Calculated properties

RPBE//r2SCAN+rVV10 run on amorphous-state ZrF₄, ligand transfer F* + Hhfac → hfac* + HF, which hands hfac to a top Zr atom (originally bonded to 6 F), 1.39 nm² cell (remark: r2SCAN+rVV10 missed its lab check on barriers; one site of one small amorphous model; the saddle may be that of another motion) finished: E_a from the adsorbed state = 0.75 eV, apparent activation barrier relative to the separated reactants = 1.22 eV, reverse activation energy from the adsorbed products = 0.10 eV
HSE06 on r2SCAN geometries run on a-In-Zn-O (cation ratio In:Zn = 5:1), In atom (bonded to 6 O; 3.32 Å from the defect) at interstitial H (charge +1; as a hydroxyl; nearest metals In at 2.6 Å, In at 2.6 Å, In at 2.6 Å, In at 2.8 Å and Zn at 2.8 Å) (remark: such values missed their lab check, which had only other elements; a learned potential made the glass; includes a lasting rearrangement of the glass) finished: C_Q(¹¹⁵In) = -119 MHz
G0W0@ωB97X-D3(BJ)//ωB97X-D3(BJ) run on gaseous PtI3, name: platinum triiodide (remark: not checked against measurements) finished: electron binding energy of occupied level 1, numbered downward from the highest with degenerate levels taken together = 8.9 eV, electron binding energy of occupied level 2, numbered downward from the highest with degenerate levels taken together = 9.0 eV, electron binding energy of occupied level 3, numbered downward from the highest with degenerate levels taken together = 9.2 eV, electron binding energy of occupied level 4, numbered downward from the highest with degenerate levels taken together = 9.2 eV, electron binding energy of occupied level 5, numbered downward from the highest with degenerate levels taken together = 9.7 eV, electron binding energy of occupied level 6, numbered downward from the highest with degenerate levels taken together = 10.0 eV
r2SCAN run on HfB2 (P6/mmm), interstitial Na finished: Bader charge on Na = 0.66 e, Na site moment, m(Na) = 0 Bohr magnetons, V_rel = 16.9 Å³, nearest Na–B separation = 2.04 Å, nearest Na–Hf separation = 2.14 Å